r²SCAN run on WAl8 (space group I4/mmm, no. 139), +1% biaxial strain in the (001) plane finished: density of states within about 0.2 eV of the Fermi energy = 0.454 states/eV per atom, strain energy = 1.706 meV/atom, mean in-plane stress (negative in compression) = 1.696 GPa
SCAN run on Sr3Zn4Si2 (space group C2/m), at 6 GPa finished: density of states within about 0.2 eV of the Fermi energy = 0.378 states/eV per atom